Simulation summary

When a Si<sub>Pt</sub><sup>0</sup> center in PtPdNi<sub>2</sub>Si<sub>4</sub> in Pm (32-atom simulation cell, with respect to the elemental phases) is calculated with r²SCAN+rVV10 (remark: doubtful: it includes the strain energy of another functional's geometry), the E<sub>f</sub> is 3.24 eV.